Computed values

[r2SCAN ΔSCF on r2SCAN+rVV10 geometries] bare InP(110), Ru atom (in O3Ru; bonded to 3 O, and to In of the surface) of reacted RuO4 (split into O3Ru (on In and P) and O (on In and P)), coverage 0.68 per nm² (remark: not checked against measurements; other products may be lower; less sure, as electrons probably drifted into a level that the hole pulls down; less sure for a transition metal in a compound): EB(Ru 3d5/2) − EB(Ru 3d5/2 of Ru bonded to 4 O in gas-phase RuO₄) = -9.51 eV, screening term in ΔEB(Ru 3d5/2) relative to Ru bound to 4 O in RuO₄(g) = -3.24 eV
[RPBE ΔSCF on r2SCAN+rVV10 geometries] bare RuAl(110), surface Ru atom (bonded to 6 Al and 4 Ru, and to 2 C of the adsorbate; 0.2 Å above the adsorbate-free surface's top heavy atom) beside intact adsorbed NiCp2, coverage 1.00 per nm² (remark: its lab check passed, but had no case like this; partly dissociated, with a bond stretched by over 18%): XPS chemical shift of Ru 3d5/2 from the substrate component = 0.31 eV
[PBEsol ΔSCF on r2SCAN+rVV10 geometries] hydroxylated α-Al₂O₃(0001) slab carrying 15.3 bridging OH groups per square nanometer of surface, Ru atom (in a molecule with no bond to the surface; bonded to 7 C) of intact adsorbed tricarbonyl(2,3-dimethylbutadiene)ruthenium, coverage 0.73 per nm² (remark: not checked against measurements; less sure for a transition metal in a compound): core-level Ru 3d5/2 binding-energy shift (relative to Ru bonded to 7 C in gaseous Ru(dmbd)(CO)3) = -1.30 eV
[PBEsol ΔSCF on r2SCAN+rVV10 geometries] clean (101̄0) surface of AlN, Ru atom (bonded to 5 C, and to 2 N and 2 Al of the surface) of adsorbed RuCp2 (with a ligand detached from its metal), coverage 1.08 per nm² (remark: not checked against measurements; partly dissociated, with a bond stretched by over 18%; less sure for a transition metal in a compound): core-level Ru 3d5/2 binding-energy shift (relative to Ru bonded to 10 C in gaseous RuCp2) = 0.25 eV